Computed values

* rocksalt sodium chloride: a photodiode's simulation (drift-diffusion, with HSE06's gap and AMSET on r2SCAN's bands) QE at 213 nm 0.00 %